| Formula | Symmetry | System | Theory | Work function [eV] | expt. |
|---|---|---|---|---|---|
| (110) delta-titanium hydride surface | Fm-3m | 13.9 Å thick layer | AM05 | 2.70 | - |
| (11-20) WC-type niobium nitride surface | - | 8.7 Å thick layer | LDA | 4.35 | NbN (phase not stated): work function 3.92 eV |